First-principles data

gaseous WH5, name: tungsten pentahydride
functional: ωB97M-V//ωB97X-D3(BJ)
contribution of tungsten 5d atomic orbitals to the molecular orbital holding the excess electron in the relaxed anion: 98 %
rms radius of the added electron's orbital at the anion equilibrium geometry: 1.3 Å

vapor-phase reaction between Ni(dmap)2 and a free H atom that yields Ni(CH$_{3}$N(CH$_{3}$)CHCH(CH$_{3}$)O)(dmap) and H$_{2}$, dmap: 1-dimethylamino-2-propoxide
functional: PW6B95-D3(BJ)//ωB97X-D3(BJ) (ωB97X-V for some structures)
remark: the same calculation in ωB97M-V missed its lab check on transition metals' reaction enthalpies; spin-contaminated
H(products) − H(reactants) at 298 K: -58.8 kJ/mol

isolated neutral Ru–Tl diatomic system, lowest-energy spin-unrestricted solution found
functional: scalar-relativistic r2SCAN
expectation value of S² at a separation of 0.4 Å: 3.76
expectation value of S² at a separation of 0.45 Å: 3.78
expectation value of S² at a separation of 0.5 Å: 0.75
expectation value of S² at a separation of 0.6 Å: 0.75
expectation value of S² at a separation of 0.7 Å: 0.76
expectation value of S² at a separation of 0.8 Å: 0.76

isolated neutral Be–Re diatomic system, zero of energy at infinitely separated atoms, lowest electronic state obtained
functional: scalar-relativistic CCSD(T)
remark: not checked against measurements; lacks spin-orbit coupling, which matters here
interaction energy at a separation of 0.7 Å: 160.0 eV
interaction energy at a separation of 0.8 Å: 96.72 eV
interaction energy at a separation of 0.9 Å: 59.23 eV
interaction energy at a separation of 1 Å: 37.19 eV
interaction energy at a separation of 1.1 Å: 23.66 eV
interaction energy at a separation of 1.2 Å: 15.21 eV

silicon carbide [P6$_{3}$mc], one N atom replacing one Si atom at the (0001)-plane stacking fault SF(4,1), 4H polytype, Zhdanov symbol read towards the Si-terminated face, charge state q = +1
functional: r2SCAN (VASP)
Bader charge of N at the site nearest the fault plane: -0.6 e
closest nitrogen–carbon contact at the position nearest the plane of the fault: 1.687 Å
N off-site displacement (site nearest the fault plane): 0.00 Å
net atomic charge of N from Bader analysis, far from the fault: -0.6 e
d$_{min}$(N–C) far from the fault: 1.678 Å
N off-site displacement (far from the fault plane): 0.00 Å

O at an interstitial site in amorphous In-Ga-Zn oxide (In:Ga:Zn = 1:3:2 at. ratio), at a site where it rests at charge 0 as a peroxide ion, with O bonded to Ga at 1.87 Å, Zn at 2.13 Å, In at 2.46 Å, and O bonded to In at 2.18 Å, In at 2.26 Å
functional: r2SCAN
remark: a learned potential made the glass; not checked against measurements, and a related check on crystals missed; the RPA puts such levels lower in energy; one site in one model
transition level ε(0/2-) measured down from the CBM: 0.96 eV

V_O containing one H in amorphous In_2Ga_1Zn_2O_x
functional: HSE06 (relaxed in HSE06)
remark: a learned potential made the glass; not checked against measurements; leaves out levels buried in the valence band; some of its traps are shallow in r2SCAN, and may ionise in a larger cell
standard deviation across sites of the occupied Kohn–Sham defect state energy, in the -1 charge state: 0.26 eV

hcp Ru asymmetric 77° GB (9 -5 -4 -3)/(-3 8 -5 -7) with interstitial O, site no. 2 of 116 in order of increasing energy from a machine-learning potential, 1.09 solutes per nm²
functional: LAK + Landauer transport
remark: the same calculation in r2SCAN missed its lab check on pure metals' clean boundaries
impurity-induced excess boundary resistance (resistance × area): 0.055 fΩ m²
RA product: 0.768 fΩ m²
mean electron reflectance with the (9 -5 -4 -3) grain as the incident side: 53.3 %
mean electron reflectance with the (-3 8 -5 -7) grain as the incident side: 56.8 %
Landauer conductance per unit area: 0.7168 ×10¹⁵ S/m²

nickel monoaluminide [Pm-3m], vacancy-mediated migration of Ag, substituting for Al, as a complex with a vacant Al site
functional: r2SCAN
remark: not checked against measurements; activation energies built on it missed their lab check
migration barrier in all three dimensions: 2.31 eV
peak energy of the highest impurity–vacancy exchange step, measured from the most strongly bound impurity–vacancy pair: 2.31 eV

clean (-111) face of ZrO$_{2}$ in the monoclinic phase, surface O atom (bonded to H and 2 Zr; 0.1 Å above the adsorbate-free surface's top heavy atom) beside reacted H2O2 (split into HO2 (on Zr) and H (on O)), adsorption density 0.75 nm⁻²
functional: HSE06 ΔSCF on r2SCAN+rVV10 geometries
remark: its lab check passed, but had no case like this; other products may be lower
O 1s XPS peak position on a binding-energy scale zeroed at the adsorbate-free surface's vacuum level and calibrated with one measured line: 536.84 eV
O 1s relative binding energy (substrate line set to zero): 1.66 eV

a-HfO$_{2}$ with an OH site density of 6.7 sites/nm², reaction OH* + BuNH2 → C4H10N* + H2O (BuNH2 = butylamine), 1.19 nm² surface unit cell, gas-phase pressure of 10 Pa
functional: transition-state theory on HSE06-D3(BJ)//r2SCAN+rVV10
remark: r2SCAN+rVV10 missed its lab check on sticking probabilities; one patch of a glass that a learned potential made
Arrhenius activation energy E$_{a}$ with the adsorbed state as initial state, T = 250 °C: 1.16 eV
log10 of the first-order rate constant for reaction of the adsorbed species, in s⁻¹, at 250 °C: 1.6
common logarithm of the rate coefficient for the reverse process (per second) at 250 °C: 11.2
base-10 logarithm of the reactive sticking coefficient, 250 °C: -4.8

amorphous InZnO_x (In/Zn = 1/1), O atom (neighbours Zn at 1.85 Å (which has 4 O), In at 2.13 Å (6 O), In at 2.19 Å (6 O); 3.82 Å from the defect) at an O vacancy (charge 0; the missing O was bonded to 4 In; nearest metals In at 1.7 Å, In at 2.2 Å, In at 2.3 Å, In at 2.6 Å and Zn at 3.1 Å)
functional: r2SCAN with a full core hole
remark: such values missed their lab check; a learned potential made the glass; includes a lasting rearrangement of the glass
chemical shift of the O K absorption edge onset vs. the same atom with the defect absent: -0.11 eV
centre-of-gravity shift of the O K-edge absorption spectrum with respect to the same atom in the defect-free cell: 0.34 eV

O vacancy in the vicinity of the a-SiO$_{2}$/a-Al$_{2}$O$_{3}$ interface, z = 0.6 Å into a-Al$_{2}$O$_{3}$ (z = 0 at interface 1), bonding neighbors: 1 Al, 1 Si
functional: TASK
remark: one site in one model; shallow levels aren't counted; a lower structure may be missing
equilibrium trap charge state with E$_{F}$ at E$_{v}$ of a-Al$_{2}$O$_{3}$: 2 e
q at E$_{F}$ = E$_{CBM}$ of amorphous Al$_{2}$O$_{3}$: 0.00 e

a-Ta$_{2}$O$_{5}$ with an OH site density of 4.7 sites/nm², reaction Hf(NEtMe)4 → Hf(NEtMe)3* + NEtMe* (Hf(NEtMe)4 = tetrakis(ethylmethylamido)hafnium), 1.27 nm² surface unit cell, gas-phase pressure of 10 Pa
functional: transition-state theory on r2SCAN+rVV10
remark: this method missed its lab check on sticking probabilities; crowded by its periodic images; one patch of a glass that a learned potential made; other bonds change too; the slab has a lower form; with estimated vibrations
log10 A (s⁻¹), reaction from the adsorbed state, 250 °C: 13.1
log10 of the first-order rate constant for reaction of the adsorbed species, in s⁻¹, at 250 °C: 6.3

gas-phase reaction Al(OEt)3 + H2S → Al(OEt)2(SH) + EtOH
functional: transition-state theory on ωB97M(2)//PBE0-D3(BJ)
remark: not checked against measurements; the saddle lies below the separated products; the reactants first form a complex; the barrier from the reactants' complex may be much higher
log10 of the rate per molecule in s⁻¹ at a co-reactant partial pressure of 100 Pa and 200 °C: 3.9
log10 of the rate per molecule in s⁻¹ at a co-reactant partial pressure of 100 Pa and 300 °C: 3.6
log10 of the rate per molecule in s⁻¹ at a co-reactant partial pressure of 100 Pa and 400 °C: 3.4

an O vacancy holding one H in amorphous In-Ga oxide (In:Ga = 1:1), charge +1, with H bonded to Ga at 1.62 Å, In at 2.01 Å, and 2.65 Å from the nearest O
functional: r2SCAN
remark: a learned potential made the glass; this method's wavenumbers just missed their lab check
highest harmonic vibrational frequency of H: 1775 1/cm
net atomic charge of H from Bader analysis: -0.46 e

amorphous-phase InGaZnO$_{4}$, In atom (bonded to 6 O; 3.00 Å from the defect) at interstitial H (charge -1; as H on metal; nearest metals Zn at 1.6 Å, In at 2.1 Å, Zn at 2.8 Å, In at 3.0 Å and Ga at 3.3 Å)
functional: r2SCAN
remark: not checked against measurements; a learned potential made the glass; usually not the lowest form at this charge; without the cell's charged background, about 0.2 eV higher per unit of positive charge; with the core hole its sign may differ
initial-state indium 1s core-electron binding energy minus its mean value in the film without defects: 0.05 eV
initial-state chemical shift of the In 1s XPS binding energy from the same atom's defect-free value: 0.36 eV

reaction of the OH⁻ anion with GaCl$_{2}$(H$_{2}$O)–PH$_{2}$ (model compound for GaP) that cleaves the Ga–P linkage in water, 3 more waters included explicitly, 1 mol dm⁻³ etchant, proceeds by hydrolysis
functional: PBE0-D3(BJ)/SMD//B3LYP-D4
remark: this method missed its lab check; the change with temperature is unreliable; the metal has fewer neighbors than in many solids, so may react far more easily than its film; the metal may hold too few waters; ωB97M-V's barriers on metals are below measured ones
decadic logarithm of the Eyring–Polanyi rate per bond in s⁻¹ at 80 °C with etchant at 1 mol dm⁻³: -3.2

V_O near the SiO$_{2}$/GaN interface on the polar faces of GaN, depth 1.4 Å in a-SiO$_{2}$ from interface 2 with the N face (000-1) of GaN, site with 2 Si neighbours
functional: HSE06
remark: one site in one model
total spin magnetization in charge state +2: 0.00 μ_B
d$_{min}$(Si–Si) across the vacancy, q = +2: 4.12 Å

H interstitial in an amorphous In-Zn mixed oxide (In:Zn = 1:5 by moles of metal), -1 charge state, OH with O bonded to Zn×3 (2.01/2.05/2.05 Å), d(H···O) = 1.67 Å to the next O
functional: r2SCAN
remark: a learned potential made the glass; this method's wavenumbers just missed their lab check
harmonic wavenumber of the O–H stretching mode: 2963 1/cm
O–H bond length: 1.002 Å
net atomic charge of H from Bader analysis: 0.61 e

SiCl2CH3 adsorbed on Mo(110)
functional: rev-vdW-DF2
remark: this method missed its lab check; some starts fell apart, so it may be short-lived
formation energy referenced to gas-phase CH$_{4}$, SiH$_{4}$, HCl and H$_{2}$: -3.48 eV

initially bare Si0.5Ge0.5(100), with buckled dimers (p(2×2)), after adsorbing 13.1 F per nm², A = 1.23 nm² per surface cell
functional: r2SCAN+rVV10
remark: a rebuilt layer, which a real surface needn't reach; from a provisional projection; one random arrangement of the alloy
mean F-Si ICOHP for added F bonded to 1 Si: -8.67 eV
mean ICOBI per F–Si bond, added F with 1 Si neighbors: 0.68

sapphire (alumina), vacancy–Ga complex (VAl–GaAl), charge state -3
functional: r2SCAN
remark: such values missed their lab check
initial-state shift in O 1s core-electron binding energy (ΔCEBE) from its perfect-crystal value, for a single atom 4.3 Å from the defect center: -2.15 eV
O 1s binding energy shift from the defect-free crystal in the initial-state approximation, for one atom 4.5 Å from the defect centre (lower value of 2 site types at this distance): -2.14 eV
initial-state O 1s core-level binding energy shift relative to the pristine crystal for an atom 4.5 Å from the defect center (higher value of 2 inequivalent site types at that distance): -0.85 eV

interstitial O in amorphous In-Ga-Zn oxide (In:Ga:Zn = 2:1:1), charge 0, as a peroxide ion, with O bonded to Ga at 2.05 Å, In at 2.49 Å, In at 2.60 Å, and O bonded to In at 2.15 Å, In at 2.21 Å
functional: r2SCAN
remark: a learned potential made the glass
distance between the two bonded oxygen atoms: 1.501 Å
maximum harmonic wavenumber ν̃_max of the defect atoms, host held fixed: 852 1/cm
mean Bader atomic charge Q$_{B}$ of the specified O atoms: -0.72 e